Zr2Mo2C3 (space group #166) | DFT-PBEsol | density of states within about 0.2 eV of the Fermi level 0.379 states/eV per atom | shear modulus (Hill average) 129.0 GPa | Young's modulus (Hill average) 331.8 GPa | elastic constant C11 452.8 GPa | elastic constant C12 112.8 GPa | elastic constant C13 192.9 GPa
ZrV3C4 (space group #25) | optB86b-vdW (remark: doubtful: it includes the strain energy of another functional's geometry) | energy of formation -0.01 eV/atom